Calculated properties

Compound & Space group & Method & Remark & Result \\
\hline
trigonal HfTa$_4$NbC$_6$ & P3m1 & optB86b-vdW & - & cell volume per atom 11.3 Å³/atom \\
hexagonal AlB$_2$ & P6/mmm & PBEsol & - & (ρλ)_c 6.727 10⁻¹⁶ Ω m² \\
monoclinic HgZn$_2$S$_3$ & Cm & MACE-MPA-0 (machine-learned potential) & - & cell volume per atom 22.4 Å³/atom \\
Rb2Pt & Fm-3m & PBEsol & without LO-TO splitting & highest Γ-point phonon frequency 78 1/cm \\